RPA gives MnNi intermetallic (No. 123) (at the r²SCAN equilibrium geometry) a cohesive energy of 3.54 eV per atom.
r2SCAN+rVV10 predicts that tetragonal CsAuBr3 perovskite (I4/mmm) has a cohesive energy of 2.83 eV per atom.
r2SCAN meta-GGA predicts that potassium tin sulfide (K2Sn2S5) (No. 15) has a cohesive energy of 3.47 eV per atom.
r2SCAN+rVV10 predicts that GdRu2 intermetallic (No. 194) has a cohesive energy of 6.14 eV per atom.
As measured, Na2Te (Fm-3m) has a cohesive energy of 2.52 eV per atom (heats of formation). r2SCAN+rVV10 predicts that antifluorite Na2Te has a cohesive energy of 2.69 eV per atom.
r2SCAN+rVV10 predicts that melilite-type Ca2MgO7Si2 has a cohesive energy of 6.25 eV per atom.
r2SCAN meta-GGA predicts that A15 IrNb3 has a cohesive energy of 7.09 eV per atom.
r2SCAN meta-GGA predicts that monoclinic CrO4Sr has a cohesive energy of 5.33 eV per atom.
r2SCAN+rVV10 predicts that C40 CrSi2 (No. 180) has a cohesive energy of 4.74 eV per atom.
r2SCAN meta-GGA predicts that spinel LiTi2O4 (Fd-3m) has a cohesive energy of 6.28 eV per atom.
r2SCAN+rVV10 predicts that monoclinic TlGaSe2 (C2/c) has a cohesive energy of 3.37 eV per atom.
r2SCAN+rVV10 gives CaFe4Sb12 (Im-3) a cohesive energy of 3.36 eV per atom.
r2SCAN meta-GGA predicts that Ge3O11Pb5 (No. 143) has a cohesive energy of 4.57 eV per atom.
r2SCAN meta-GGA predicts that ZrSe3 (P21/m) has a cohesive energy of 4.55 eV per atom.
r2SCAN+rVV10 gives K2Si4O9 (P63/m) a cohesive energy of 6.03 eV per atom.
r2SCAN meta-GGA gives half-Heusler MnNiSb (F-43m) a cohesive energy of 3.84 eV per atom.